DFT results

Li6VSbO8 [No. 3]
functional: LAK
remark: doubtful: it includes the strain energy of another functional's geometry
energy of mixing from Li3VO4 and Li3SbO4 in the P2/c structure: 8.168 meV/atom